PBEsol gives hexagonal close-packed La an a-axis length of 3.655 Å, a lattice parameter c of 5.993 Å, a volumetric mass density of 6.654 g/cm3, a mean distance to the closest neighbouring atom of 3.655 Å and a min. NN distance for La of 3.655 Å. In experiments on La (hexagonal, P63/mmc), the density is 6.145 g/cm³ (293 K).
MACE-MPA-0 (machine-learned potential) gives orthorhombic Br3CsSr (space group Pnma) a mean atomic volume of 41.7 Å^3/atom.
PBE+rVV10L gives cubic MnTe2 (space group Fd-3m) a net magnetization of 0.99 μB per atom.
rev-vdW-DF2 predicts that rhombohedral SSeW (space group R3m) has an incompressibility of 55 GPa.